Simulation summary

compound; space group; functional; result
Al₂Cu₂NbTa; Amm2; r2SCAN; "C11 317 GPa; C12 103 GPa; C13 112 GPa; C22 319 GPa; C23 97.8 GPa; C33 329 GPa"
Al₃AuTi₂; R3̄m; r2SCAN; "Ti 3d contribution to N(E_F) in states per eV per Ti atom 1.45; Au 5d contribution to N(E_F) in states per eV per Au atom 0.10; Al 3p contribution to N(E_F) in states per eV per Al atom 0.19"
CoNiAs; Amm2; r2SCAN; "average Bader volume of Co 10.9 Å^3; average Bader volume of Ni 10.7 Å^3; average Bader volume of As 15.0 Å^3"
Ni₁₅FeMn₄; P4/mmm; r2SCAN; "net magnetization 1.45 T; spin polarization at the Fermi level -33 %"
ZrSc₈; Fmm2; r2SCAN; DOS at E_F 0.94 per eV per atom
CrAgRb₂Se₄; Fddd; r2SCAN+rVV10; DOS at E_F 0.43 per eV per atom
AlSrB₃O₆F₂; P2₁/c; r2SCAN; "Al 3p orbital occupancy per atom 0.6; VBM-referenced center of mass of the occupied Al 3p partial DOS -3.92 eV; B 2p orbital occupancy per atom 1.1; VBM-referenced center of mass of the occupied B 2p partial DOS -4.42 eV; O 2p orbital occupancy per atom 5.0; VBM-referenced center of mass of the occupied O 2p partial DOS -2.65 eV"
NbS₃ (niobium trisulfide); P2₁/m; r2SCAN+rVV10; ΔE_f -0.9 eV per atom
Rh4Pt3Cu; C2/m; r2SCAN; average interband ε₂ between 800 and 2500 nm 113
In₅Co₂Zr₂Sc₂; P2/m; r2SCAN; "unscreened plasma frequency 3.35 eV; RMS Fermi velocity 4.03 ×10⁵ m/s; ρλ 19.4 ×10⁻¹⁶ Ω m²; lowest plasma frequency ω_p 2.47 eV; highest plasma frequency ω_p in any direction 4.43 eV; resistivity scaling figure of merit ρλ for the best axis 12.0 ×10⁻¹⁶ Ω m²"
RbLiNp2Se4; Cmcm; r2SCAN+rVV10; "average Bader volume of Rb 27.7 Å^3; average Bader volume of Li 3.5 Å^3; average Bader volume of Np 22.5 Å^3; average Bader volume of Se 37.6 Å^3"
AuCs₂Br₄; P4/mmm; r2SCAN+rVV10 shifted to the HSE06 gap; "index of refraction at 589 nm for light polarized perpendicular to the c-axis 1.58; refractive index n_c at 589 nm 1.67"